1. ordered BiSbTe₂.₅Se₀.₅, atomically thin sheet: DFT (PBE) E_f -0.2 eV/atom